Task: estimate the DFT-PBEsol result for TaNb2Co6Ga3 in Immm, #71.
Answer: energy relative to the composition-weighted average of TaCo2Ga and NbCo2Ga in their Fm-3m forms -0.391 meV/atom, Poisson's ratio (Hill) 0.316, polycrystalline longitudinal sound velocity 5.814 km s⁻¹, polycrystalline transverse sound velocity 3.015 km s⁻¹ and Θ_D (elastic) 430.4 K